compound	space group	case	theory	result
In6PAs5	P3m1	-2.4% biaxial strain in the (0001) plane	GGA-PBEsol	total energy per atom referenced to zero strain 12.34 meV atom⁻¹; average in-plane stress (tensile positive) -3.058 GPa
PdNi2	P-3m1	+1% uniaxial strain along [0001]	MEAM (force field)	total energy per atom referenced to zero strain 0.949 meV atom⁻¹; uniaxial stress (tension positive) 2.436 GPa
Ni3Fe3Se8	C2/m	-1.5% biaxial strain in the (001) plane	MACE-MPA-0 (machine-learned potential)	total energy per atom referenced to zero strain 2.807 meV atom⁻¹; average in-plane stress (tensile positive) -1.831 GPa
BiNa6SbO8	P2	-4.5% biaxial strain in the (100) plane	SevenNet-0 (machine-learned potential)	total energy per atom referenced to zero strain 23.10 meV atom⁻¹; average in-plane stress (tensile positive) -6.713 GPa
W3S5Se	-	sheet, +2.25% uniaxial strain along a shortest lattice vector	PET-OMAD-S (machine-learned potential)	total energy per atom referenced to zero strain 5.332 meV atom⁻¹; uniaxial membrane stress (negative in compression) 2.711 N/m
Al2Ga2InP5	Imm2	-3.6% biaxial strain in the (010) plane	PET-OMat-S (machine-learned potential)	total energy per atom referenced to zero strain 27.91 meV atom⁻¹; average in-plane stress (tensile positive) -5.810 GPa
Hf2TiSe6	-	sheet, +2% uniaxial strain in its plane, at right angles to a shortest lattice vector	GGA-PBEsol	total energy per atom referenced to zero strain 2.538 meV atom⁻¹; uniaxial membrane stress (negative in compression) 1.174 N/m
BaPbHf2O6	P4/mmm	-3% biaxial strain in the (001) plane	MACE-MPA-0 (machine-learned potential)	total energy per atom referenced to zero strain 31.85 meV atom⁻¹; average in-plane stress (tensile positive) -12.36 GPa
YScAlN3	Cm	+2% uniaxial strain along [010]	PET-OMAD-S (machine-learned potential)	total energy per atom referenced to zero strain 3.695 meV atom⁻¹; uniaxial stress (tension positive) 5.275 GPa
Mo3WN4	C2/m	+1.5% biaxial strain in the (001) plane	PET-OMAD-S (machine-learned potential)	total energy per atom referenced to zero strain 9.553 meV atom⁻¹; average in-plane stress (tensile positive) 10.28 GPa
anatase (TiO2)	-	+3% shear strain between [100] and [001]	GGA-PBEsol	total energy per atom referenced to zero strain 1.461 meV atom⁻¹; τ 1.389 GPa
BAs	P6_3/mmc	+3% biaxial strain in the (0001) plane, other dimensions held	rev-vdW-DF2	total energy per atom referenced to zero strain 40.63 meV atom⁻¹; average in-plane stress (tensile positive) 11.07 GPa
C	-	2D slab, +1% uniaxial strain in its plane, at right angles to a shortest lattice vector	LCBOP (force field)	total energy per atom referenced to zero strain 2.519 meV atom⁻¹; uniaxial membrane stress (negative in compression) 3.058 N/m
In4Ga2Sb3As3	P-4m2	+2% uniaxial strain along [110]	PET-OMAD-S (machine-learned potential)	total energy per atom referenced to zero strain 1.520 meV atom⁻¹; uniaxial stress (tension positive) 0.847 GPa
ZnBeO2	Pmn2_1	-1% biaxial strain in the (001) plane	SevenNet-l3i5 (machine-learned potential)	total energy per atom referenced to zero strain 1.890 meV atom⁻¹; average in-plane stress (tensile positive) -3.287 GPa
Al4CuRh	I422	+3.6% uniaxial strain along [001], other dimensions held	PET-OMAD-S (machine-learned potential)	total energy per atom referenced to zero strain 9.422 meV atom⁻¹; uniaxial stress (tension positive) 5.198 GPa